DFT results

Formula & Symmetry & System & Functional & Remark & Surface energy [J m⁻²] \\
\hline
monoclinic Ca$_2$Cu$_2$Si & No. 15 & (010) facet, 11.0 Å thick & HSE06 & doubtful: it includes the strain energy of another functional's geometry & 0.84 \\
orthorhombic SrNi$_2$Ga$_2$ & No. 70 & (010) facet, 7.8 Å thick & r2SCAN & - & 1.14 \\